First-principles data

HSEsol gives Mo₂Co (I4/mcm) (-2.25% uniaxial deformation along [110], cell otherwise fixed) a density of states within about 0.2 eV of the Fermi level of 0.745 states/eV per atom.